Formula  Space group  Case  Theory  Shortest oxygen-ruthenium distance [Å]
Ru  P63/mmc  W_Ru-O_i pair, pair at 1.92 Å in a cell of 96 lattice sites, no bridging host atoms, 3 Ru in the first shell of O  DFT (r2SCAN)  1.87